Computed values

When a Mo atom (in ClMoO2; bonded to 2 O and Cl, and to O and Mo of the surface) of the adsorbed product of the step MoO2Cl2 → MoO2Cl* + Cl* on O(2×1)/Mo(110) with threefold-hollow adsorption at θ_O = 0.5 (coverage 0.89 per nm²) is calculated with RPBE ΔSCF on r2SCAN+rVV10 geometries (remark: its lab check passed, but had no case like this; the product may have lower forms; less sure for a transition metal in a compound), the Mo 3d5/2 BE (vs. E_F, one-point calibration to experiment) is 229.39 eV and the Mo 3d5/2 CLS relative to the substrate component is 1.50 eV.